Calculated properties

free-standing (112) slab of tetragonal (P42/nmc) HfO2 with 7 cation layers, hkl relative to a 3.6 Å × 3.6 Å × 5.2 Å cell, unpassivated | r²SCAN+rVV10 (remark: not checked against measurements; the film left that phase as it relaxed, and what it became depends on the search) | spacing between cation layers 1 and 2 (counted from the face with the higher vacuum level): 1.472 Å | spacing between cation layers 2 and 3 (counted from the face with the higher vacuum level): 2.071 Å | spacing between cation layers 3 and 4 (counted from the face with the higher vacuum level): 1.809 Å | spacing between cation layers 4 and 5 (counted from the face with the higher vacuum level): 1.707 Å | spacing between cation layers 5 and 6 (counted from the face with the higher vacuum level): 2.101 Å | spacing between cation layers 6 and 7 (counted from the face with the higher vacuum level): 1.451 Å
a free-standing (-101) film of 8 cation layers cut from monoclinic (P21/c) Hf0.5Zr0.5O2, Hf and Zr in alternate planes, in-plane lattice relaxed, with areas as cut, bare | r²SCAN+rVV10 (remark: not checked against measurements) | spacing between cation layers 1 and 2 (counted from the surface, mean of both faces): 1.713 Å | spacing between cation layers 2 and 3 (counted from the surface, mean of both faces): 1.867 Å | spacing between cation layers 3 and 4 (counted from the surface, mean of both faces): 2.000 Å | spacing between cation layers 4 and 5 (counted from the surface, mean of both faces): 1.892 Å
slab model of the orthorhombic Pca21 ZrO2 (100) surface (free-standing, 6 cation layers), P ∥ c, 2 × (O → NH) per face, 26 Å² cell | r²SCAN+rVV10 (remark: not checked against measurements) | spacing between cation layers 1 and 2 (counted from the surface, mean of both faces): 2.558 Å | spacing between cation layers 2 and 3 (counted from the surface, mean of both faces): 2.646 Å | spacing between cation layers 3 and 4 (counted from the surface, mean of both faces): 2.647 Å
freestanding anatase-phase (I41/amd) TiO2 nanosheet with (101) faces and 4 cation layers, 2×1 in-plane cell, uptake of 2 HF per face per 39 Å² | r²SCAN+rVV10 (remark: not checked against measurements) | spacing between cation layers 1 and 2 (counted from the surface, mean of both faces): 3.527 Å | spacing between cation layers 2 and 3 (counted from the surface, mean of both faces): 3.529 Å